compound; space group; functional; K_0 [GPa]
GaAlY6C2; Fm-3m; HSE06; 85
Al2Na2PoTe3; Fmm2; PET-MAD-S 1.6 (machine-learned potential); 25
BeCd2Zn2Se5; Imm2; PBEsol; 62
YLa3O; Pm-3m; AM05; 56
GaIn2Sc2N5; R3m; PBEsol; 200
Ga4V2Mg; I4/mmm; PET-OMAD-S (machine-learned potential); 112
TiHf2Sb; P4/mmm; PET-OMat-S (machine-learned potential); 112
In2ScLaN4; C2/m; PBEsol; 136
Sn2Si3Ge3; Pm; GFN1-xTB (tight binding); 74
SnCdLi2SeSTe2; Cm; PBEsol; 31
TiTa2NbC4; Pmm2; PBEsol; 319
Nb3TaTi2; P3m1; MACE-MPA-0 (machine-learned potential); 143